Computed values

formula; space group; functional; result
Pb3GeSn2; Imm2; PBE+D3; volume 37 Å³ per atom
GeSi2O6; C222; HSE06@PBE; calculated smallest direct gap 6.711 eV